Calculated properties

At the PW91 level, Ru2FeNi (space group C2/m, no. 12) (biaxial ε∥ = +2.4%, (001) plane) shows a magnetization M of 0.61 μB per atom.
According to DFT-PBEsol, lithium iron dioxide (space group C2/m, no. 12) has a magnetization M of 0.00 μB per atom.